DFT results

formula & symmetry & theory & remark & maximum zone-center phonon frequency (no LO-TO splitting) [cm⁻¹] \\
\hline
InTlSSe & P4/mmm, #123 & PET-OMAD-S (machine-learned potential) & without LO-TO splitting & 168 \\